diamond (Fd-3m) with Tl_C defects at a concentration of 2.8×10²¹ cm⁻³ (site fraction 1.56%), periodic array of neutral dopants, at the undoped r2SCAN lattice, no spin-orbit coupling by LAK on r²SCAN geometries (remark: not checked against measurements; the valence band edge is ill-defined) -> calculated mean energy of the 2nd-lowest spin-minority impurity band within the band gap above the VB edge 1.38 eV, calculated band bottom of the second-lowest minority spin impurity band in the band gap above the valence band maximum 1.24 eV, calculated upper edge of the second-lowest minority-spin in-gap impurity band relative to the VBM 1.66 eV, filling fraction of the second-lowest in-gap impurity band in the minority-spin channel 52 %, Tl character of the second-lowest minority-spin in-gap impurity band 27 %, proportion of the second-lowest in-gap impurity band localised on the neighbours of Tl (minority spin) 37 %
BN in the cubic F-43m structure with 6.25% of the B atoms replaced by Cd (5.3×10²¹ cm⁻³), periodic array of neutral dopants, at the undoped r2SCAN lattice, no spin-orbit coupling by LAK on r²SCAN geometries (remark: not checked against measurements; its carriers are neither clearly free nor bound; the valence band edge is ill-defined) -> calculated mean energy of the 2nd-lowest spin-minority impurity band within the band gap above the VB edge 0.71 eV, calculated band bottom of the second-lowest minority spin impurity band in the band gap above the valence band maximum 0.55 eV, calculated upper edge of the second-lowest minority-spin in-gap impurity band relative to the VBM 1.03 eV, filling fraction of the second-lowest in-gap impurity band in the minority-spin channel 52 %, Cd character of the second-lowest minority-spin in-gap impurity band 21 %, proportion of the second-lowest in-gap impurity band localised on the neighbours of Cd (minority spin) 45 %